Calculated properties

TaW2S4Se2 [P3m1] by HSE06+D3(BJ) (remark: doubtful: it includes the strain energy of another functional's geometry) -> E_f -0.88 eV atom⁻¹
intermetallic Ti₂Nb₂WRu₃ [I4mm] by DFT (PBEsol) -> E_f -0.39 eV atom⁻¹
NbTi₂O₆ (niobium titanium oxide) [P3̄1m] by WC (remark: doubtful: it includes the strain energy of another functional's geometry) -> E_f -3.02 eV atom⁻¹
TaIrP (tantalum iridium phosphide) [Pnma] by AM05 (remark: doubtful: it includes the strain energy of another functional's geometry) -> E_f -0.74 eV atom⁻¹
intermetallic ScPd₆Bi [P4/mmm] by AM05 (remark: doubtful: it includes the strain energy of another functional's geometry) -> E_f -0.54 eV atom⁻¹
AlGa6As7 [R3m] by PET-OMat-S+D3(BJ) (machine-learned potential) -> E_f -0.31 eV atom⁻¹
Cd5HgS3Te3 [Cm] by LAK (remark: doubtful: it includes the strain energy of another functional's geometry) -> E_f -0.61 eV atom⁻¹
Co2Cu2NiAl5 [P-1] by r2SCAN+rVV10 (remark: doubtful: it includes the strain energy of another functional's geometry) -> E_f -0.42 eV atom⁻¹
V₂Sn₃S₁₀ (vanadium tin sulfide) [C2/m] by rVV10 -> E_f -0.61 eV atom⁻¹
intermetallic HfAg₈ [I4/mmm] by vdW-DF-cx (remark: doubtful: it includes the strain energy of another functional's geometry) -> E_f 0.04 eV atom⁻¹
BaSr2Lu2O6 [I4/mmm] by r2SCAN+D3(BJ)-ATM -> E_f -3.29 eV atom⁻¹
potassium astatide [P6₃/mmc] by r2SCAN meta-GGA -> E_f -1.66 eV atom⁻¹
MgMnTeO6 [P312] by DFT-LDA (remark: not the ground state) -> E_f -1.99 eV atom⁻¹
MgVF₅ (magnesium vanadium fluoride) [C2/c] by DFT (PBEsol) -> E_f -3.05 eV atom⁻¹
ScRhCoSi₂ (scandium rhodium cobalt silicide) [C2] by DFT (PBEsol) (remark: doubtful: it relaxed to a cell whose proportions differ from the given one's by over 8%) -> E_f -0.95 eV atom⁻¹
intermetallic TiVCo₄ [F4̄3m] by RPA@PBEsol (remark: doubtful: it includes the strain energy of another functional's geometry) -> E_f -0.05 eV atom⁻¹